crystal & space group & method & computed lowest direct bandgap [eV] \\
\hline
SrPbTiSnO6 & P4mm, #99 & HSE06 hybrid DFT & 4.095 \\